Computed values

Ba2CoZnS4 (P4/mmm) by DFT-PBEsol → crystallographic density Dx 4.165 g/cm^3, mean nearest-neighbour distance 2.404 Å, unit-cell edge length a 4.417 Å, c-axis lattice parameter 10.77 Å, mean bond length between the Ba site and its 8 nearest neighbours 3.209 Å
AlNbCo6 (No. 123) by DFT-PBEsol → electronic density of states near the Fermi level (within about 0.2 eV) 1.214 states/eV per atom, spin polarisation near the Fermi level -27.82 %, maximum spin magnetic moment on a single atom 0.768 μB